Simulation summary

HSE06@PBE gives BaFCl (#129) a calculated bandgap of 6.8 eV. SevenNet-l3i5 (machine-learned potential) predicts that Cr2FeRuN (P4/mmm) has a formation energy from the elements of -0.2 eV per atom. DFT (PBEsol) gives SnSi₃C₂Ge₂ (#8) (uniaxial strain ∥ [001]: -2%) a near-Fermi-level density of states (DOS, window half-width ≈ 0.2 eV) of 0.086 states/eV per atom, an energy difference ΔE with respect to the unstrained lattice of 3.872 meV/atom and a tension-positive uniaxial stress of -3.744 GPa. DFT (PBE) predicts that MgNaSb (#129) (-3.6% (001) biaxial strain) (remark: doubtful) has a ⟨ε∞⟩ of 9.530 and a static refractive index n(0) averaged over directions of 3.087. DFT (r2SCAN) predicts that Si₅C₂Ge₂Sn (#160) has an average volume per atom of 18 Å^3/atom. DFT (PBE) gives Bi₄Nb₃Ta (#25) a formation energy from the elements of 0.4 eV per atom. DFT (r2SCAN) predicts that NiCuAl5 (Cm) has a formation energy from the elements of -0.2 eV per atom. DFT (PBE) predicts that Ti₂SiGe (#47) (-3% (001) biaxial strain) has an average volume per atom of 15 Å^3/atom.